- AgAuF4 in I4/mcm, tetragonal, S atom occupying a F lattice site: r²SCAN with HSE06 band edges unpaired electrons (charge +1) 2, unpaired electrons (charge 0) 1, unpaired electrons (charge -1) 0.00
- C20H14O2 in P-1, triclinic, C vacancy, crystallographic site 2i, (x, y, z) = (0.25, 0.27, 0.47): r²SCAN+rVV10 with HSE06 band edges unpaired electrons (charge +1) 1, unpaired electrons (charge 0) 0.00
- cubic spinel ZnIn2O4, Zn-on-In antisite defect, in the growth regime where the defect forms most readily: r²SCAN with HSE06 band edges formation energy with Fermi level in mid gap 1.40 eV
- Cu2CrS4 in I-42m, tetragonal: r²SCAN+rVV10 calculated layer band gap 0.46 eV, calculated layer least direct gap 0.86 eV
- X1-La2SiO5, As atom occupying a Si lattice site: r²SCAN with HSE06 band edges emission width at 300 K (hole capture at charge -3) 0.60 eV
- YbCu4Cd(100) slab in F-43m, cubic, terminated by Yb over 2 Cu and, on the other side, terminated by 2 Cu over Cd: r2SCAN meta-GGA mean surface energy 1.38 J/m², mean tensile surface stress averaged over directions 1.4 N/m
- Mg4Nb2O9 in P-3c1, trigonal, Cl atom occupying an O lattice site, 12g (0.03, 0.35, 0.92): HSE06 hybrid DFT transition level above valence band (+1/0) 4.19 eV, transition level below conduction band (+1/0) 1.08 eV, transition level above valence band (0/-1) 4.48 eV, transition level below conduction band (0/-1) 0.79 eV
- Mg6ZrO8 in Fm-3m, cubic, Zr-on-Mg antisite defect, in the growth regime where the defect forms most readily: r²SCAN with HSE06 band edges (remark: The perfect crystal gains by a distortion that a defect or a carrier set off in another calculation, so it is probably unstable at 0 K, and these numbers are for the undistorted form) formation energy with Fermi level at valence band top (charge +2) -7.34 eV, formation energy with Fermi level at valence band top (charge +1) -2.83 eV, formation energy with Fermi level at valence band top (charge 0) 2.08 eV, formation energy with Fermi level at valence band top (charge -1) 7.50 eV, formation energy with Fermi level at valence band top (charge -2) 13.66 eV, formation energy with Fermi level at valence band top (charge -3) 20.86 eV
- Ba2SrSeO6 in Fm-3m, cubic, Sr vacancy, in the growth regime where the defect forms most readily: r²SCAN with HSE06 band edges formation energy with Fermi level in mid gap 0.12 eV
- AgScCr2O8·2H2O(01-1) slab in P-1, triclinic, terminated by H over a half layer of Ag and OH, from the bulk band edges: HSE06 hybrid DFT electron affinity 4.13 eV
- ErFe2Ge2 in I4/mmm, (101) surface, ending in half a plane of Er over Fe: r2SCAN meta-GGA outer atoms move out from slab middle (Er) -0.37 Å
- Rh6Sn4B in P63/mmc, (10-10) surface, ending in Rh2Sn3 over 4 Rh: r2SCAN meta-GGA tensile surface stress averaged over directions 0.8 N/m
- YZnAsO in P4/nmm, tetragonal, Al atom occupying a Zn lattice site, in the growth regime where the defect forms most readily: r²SCAN with HSE06 band edges (remark: further charges may be stable) formation energy with Fermi level in mid gap 1.81 eV
- SnMoO4(110) slab in I41md, tetragonal, terminated by a half layer of O over a half layer of O and SnMo: r2SCAN meta-GGA outer atoms move out from slab middle (O) -0.14 Å
- PtS2 in R-3m, rhombohedral, Cl atom occupying a S lattice site: r²SCAN+rVV10 with HSE06 band edges transition level above valence band (+1/0) 1.30 eV, transition level below conduction band (+1/0) 0.78 eV, transition level above valence band (0/-1) 1.83 eV, transition level below conduction band (0/-1) 0.24 eV
- Tl2Te3(001) slab in C2/c, monoclinic, terminated by Te over Te and Tl, from the bulk band edges: HSE06 hybrid DFT electron affinity 4.21 eV
- Li2ScIO6 in R3, rhombohedral, Li vacancy, Wyckoff position 3a at (0, 0, 0.49), chemical potentials set by the host's decomposition phases: r²SCAN with HSE06 band edges (remark: further charges may be stable) formation energy with Fermi level in mid gap 0.68 eV
- KScO2(0001) slab in R-3m, rhombohedral, terminated by a half layer of K over O, from the bulk band edges: r2SCAN meta-GGA (remark: The ionisation energy lies outside the usual range, so it may be wrong; The electron affinity lies outside the usual range, so it may be wrong) electron affinity -3.09 eV
- Sr2ZnO3 in Pnma, orthorhombic, Sr-on-Zn antisite defect: DD-RSH-CAM transition level above valence band (+2/+1) 0.35 eV, transition level below conduction band (+2/+1) 5.43 eV, transition level above valence band (+1/0) 1.33 eV, transition level below conduction band (+1/0) 4.44 eV
- BiTeSe(10-1) slab in C2/m, monoclinic, terminated by Te over Bi, from the bulk band edges: r²SCAN+rVV10 electron affinity 4.57 eV
- HfO2 in Pca21, Sr on Hf's site next to Sr on Hf's site: HSE06 hybrid DFT (remark: the host may rearrange around Sr_Hf–Sr_Hf(+2); shallow levels aren't counted) highest stable charge 2 e
- Rb2UO4(001) slab in I4/mmm, tetragonal, terminated by Rb over O: r2SCAN meta-GGA tensile surface stress averaged over directions 0.1 N/m
- Gd5Y3O12 in I212121, (101) surface, ending in GdO3 over 2 Gd, from the bulk band edges: HSE06 hybrid DFT ionization potential 5.54 eV
- Sc2VO4(AsO4) in I-4m2, tetragonal, neutral vanadium vacancy, V-rich conditions: r2SCAN meta-GGA formation energy 12.83 eV
- BaBPO5(21-30) slab in P3121, trigonal, terminated by O (out of BO2) over BaPO2 (out of Ba2BP2O2), O, a half layer of O, BaP, BO (out of BO2), O, 2 O (out of 3 O), O, BO2, BaBPO2 (out of Ba2BP2O2), O, a half layer of O and BaP, from the bulk band edges: HSE06 hybrid DFT electron affinity 0.52 eV
- AgCuGa2Se4 in I-4, tetragonal, Ga-on-Cu antisite defect: r²SCAN with HSE06 band edges (remark: further charges may be stable) transition level above valence band (+2/0) 1.06 eV, transition level below conduction band (+2/0) 0.25 eV
- AgZn3InS5 in P1, triclinic, Zn vacancy, 1a (0.5, 0.34, 0.01), allowed μ_i giving the lowest defect ΔH_f: r²SCAN with HSE06 band edges (remark: further charges may be stable) formation energy with Fermi level at valence band top (charge +2) 1.62 eV, formation energy with Fermi level at valence band top (charge 0) 2.08 eV, formation energy with Fermi level at valence band top (charge -1) 2.63 eV, formation energy with Fermi level at valence band top (charge -2) 3.60 eV
- monoclinic ZrO2 in P21/c, monoclinic, defect pair of a Ti atom occupying a Zr lattice site and a C atom occupying an O lattice site: PBE0 transition level above valence band (+4/+2) 2.92 eV, transition level above valence band (+2/-2) 3.59 eV
- o-Zr3N4, neutral Zr vacancy, Wyckoff 4c, x = 0.23, y = 0.25, z = 0.85, zirconium-rich: r2SCAN meta-GGA formation energy 9.64 eV
- LiTlHPO3 in C2, monoclinic, H vacancy: r²SCAN+rVV10 with HSE06 band edges zero phonon line (hole capture at charge -1) 2.90 eV, relaxation energy (hole capture at charge -1) 1.33 eV, mean phonon energy (hole capture at charge -1) 68 meV, classical barrier to nonradiative capture (hole capture at charge -1) 0.47 eV, emission peak if radiative (hole capture at charge -1) 1.58 eV, emission width at 300 K (hole capture at charge -1) 0.76 eV
- HfTi2Pt4Sb4(110) slab in I-42m, tetragonal, terminated by HfPt2Sb2 over Pt, from the bulk band edges: r2SCAN meta-GGA ionization potential 4.82 eV
- YSc3O in P21/c, (100) surface, ending in Y over Sc: r2SCAN meta-GGA tensile surface stress averaged over directions 1.7 N/m